First-principles data

We ran DFT (r2SCAN) on monoclinic Ca2HfTaP4 (No. 10) and found that its average interband ε₂ between 800 and 2500 nm is 11. When ScNiCuSi2 (I-4m2) is calculated with DFT (r2SCAN), the average interband ε₂ between 800 and 2500 nm is 25. We ran DFT (r2SCAN) on PdPt15Zn4 (P4/mmm) and found that its average interband ε₂ between 800 and 2500 nm is 60. We ran DFT (r2SCAN) on orthorhombic Sc2Pd5Au (No. 55) and found that its average interband ε₂ between 800 and 2500 nm is 6.9. When tetragonal YMg2Ge (No. 123) is calculated with DFT (r2SCAN), the average interband ε₂ between 800 and 2500 nm is 18. We ran DFT (r2SCAN) on rhombohedral ScAl3 (scandium trialuminide) (No. 166) and found that its average interband ε₂ between 800 and 2500 nm is 40. We ran DFT (r2SCAN) on La2YCu2 (P4/mbm) and found that its average interband ε₂ between 800 and 2500 nm is 50. When tetragonal Y2HfSi2 (No. 127) is calculated with DFT (r2SCAN), the average interband ε₂ between 800 and 2500 nm is 21. We ran DFT (r2SCAN) on tetragonal ScMnRu2C (No. 123) and found that its average interband ε₂ between 800 and 2500 nm is 27. We ran DFT (r2SCAN) on tetragonal HfZrGe2Sb2 (No. 99) and found that its average interband ε₂ between 800 and 2500 nm is 15. We ran DFT (r2SCAN) on tetragonal La2Ni3OsSi4 (No. 115) and found that its average interband ε₂ between 800 and 2500 nm is 33. When Pd8Au2Te (Immm) is calculated with DFT (r2SCAN), the average interband ε₂ between 800 and 2500 nm is 46.